DFT results

Formula & Space group & System & Functional & Remark & Result \\
\hline
Ag2VCl5Br & I4mm & - & DFT (r2SCAN) & - & spin polarisation near the Fermi level 82.99 %; largest spin moment on one atom 1.416 μB \\
cubic Fe$_{4}$PtPd & F-43m & FM configuration & DFT (r2SCAN) & doubtful & spin polarisation near the Fermi level -51.16 % \\
trigonal Cs$_{2}$NaVI$_{6}$ & P-3m1 & +4.5% [1-100]/[0001] shear strain & MS0 & - & spin polarisation near the Fermi level 99.97 %; largest spin moment on one atom 2.017 μB \\
CeSF & P4/nmm & +1.5% biaxial strain in the (001) plane, other dimensions held & DFT (r2SCAN) & - & spin polarisation near the Fermi level 98.89 %; largest spin moment on one atom 0.957 μB \\
tetragonal UNi$_{2}$P$_{2}$ & I4/mmm & - & rev-vdW-DF2 & - & spin polarisation near the Fermi level 37.85 %; largest spin moment on one atom 1.454 μB \\
Cs2NaTiCl6 & Fm-3m & at 6 GPa & DFT (r2SCAN) & - & spin polarisation near the Fermi level 100 %; largest spin moment on one atom 0.849 μB \\
GdSn3 & Pm-3m & - & HSE12s & not the ground state; doubtful & spin polarisation near the Fermi level -5.03 % \\
tetragonal SrEu$_{4}$Ag$_{5}$ & P4/mmm & keeping the SrCa$_{4}$Ag$_{5}$ lattice & DFT-PBEsol & - & spin polarisation near the Fermi level 49.07 %; shear modulus (Hill average) 20.12 GPa; Young's modulus (Hill average) 53.28 GPa; elastic constant C11 67.40 GPa; elastic constant C12 42.82 GPa; elastic constant C13 42.17 GPa \\